Calculated properties

Formula; Symmetry; System; Functional; Remark; Total spin population on the Hf atoms [electrons]; Total spin population on the O atoms [electrons]; Total spin population on the Y atoms [electrons]
HfO2; Pca21; Y on Hf's site next to a vacancy of O, charge +2, spin 1/2, on the O site with 3 Hf at a mean 2.10 Å, about C1 symmetry; DD-PBE0 on HSE06 geometries; the electron may be partly the host's own; -0.03; 1.03; 0.00